Computed values

(001) CaNiIn2 surface (Cmcm), 15.0 Å film by r2SCAN -> surface energy 1.18 J/m²
(11-20) NiCu5 surface (P-3m1), 3.8 Å film by WC (remark: doubtful: it includes the strain energy of another functional's geometry) -> surface energy 2.40 J/m²
(100) Cs2SnBrI3 surface (Immm), 5.8 Å film by rMS-RPBEl (remark: doubtful: it includes the strain energy of another functional's geometry) -> surface energy 0.03 J/m²
(110) PtAg2Cu3 surface (Pmmm), 8.8 Å film by PBEsol -> surface energy 1.30 J/m²
(100) V8Au surface (I4/mmm), 8.9 Å film by r2SCAN (remark: doubtful) -> surface energy 2.44 J/m²
(110) Ti4Ru5Sn surface (P4/mmm), 8.7 Å film by vdW-DF3-opt1 (remark: doubtful: it includes the strain energy of another functional's geometry) -> surface energy 2.45 J/m²
(10-10) BaIrRh2In4 surface (R-3m), 3.9 Å film by r2SCAN -> surface energy 0.99 J/m²
(110) ordered Sn0.5Ge0.5O2 surface (I41md), 9.2 Å film by HISS (remark: doubtful: it includes the strain energy of another functional's geometry) -> surface energy 1.21 J/m²
(100) ramsdellite titania surface, 18.8 Å film by PBEsol -> surface energy 0.57 J/m² [expt.: TiO2 (rutile, P42/mnm): mean surface energy 2.2 J/m² (anhydrous surface)]
(001) ScIrO4 surface (P21/c), 10.5 Å film by r²SCAN+rVV10 -> surface energy 1.61 J/m²
BeZnS2 (Pna21), (100) surface, 6.2 Å film by r²SCAN+D3(BJ) -> surface energy 0.70 J/m²
KAuI4 (P21/c), (001) surface, 6.8 Å film by HSE06 -> surface energy 0.06 J/m²
(11-20) Ti2InS surface (R3m), 6.7 Å film by r2SCAN (remark: doubtful: it includes the strain energy of another functional's geometry) -> surface energy 1.20 J/m²
(10-10) Mg3Ir2PtIn3 surface (P-62m), 13.2 Å film by PET-OMat-S (machine-learned potential) -> surface energy 0.99 J/m²
(001) LaNiGe2 surface (Pnma), 10.5 Å film by PET-OMat-S (machine-learned potential) -> surface energy 0.99 J/m²
(100) La4SnSe3 surface (I4/mmm), 6.1 Å film by PET-MAD-S 1.6 (machine-learned potential) -> surface energy 0.57 J/m²